First-principles data

| crystal | space group | system | method | remark | enthalpy of formation [eV per atom] |
|---|---|---|---|---|---|
| Nb2Fe | I4/mcm | - | DFT-PBEsol | - | -0.09 |
| NbSeSI2 | P-1 | freestanding sheet, layer number N = 1 | optB88-vdW | doubtful: it includes the strain energy of another functional's geometry | -0.77 |
| MoWCo4Ni2 | Cmmm | - | r2SCAN+rVV10 | - | 0.11 |
| LaZnRhGe2 | I-4m2 | - | hybrid DFT (HSE06) | doubtful: it includes the strain energy of another functional's geometry | -0.80 |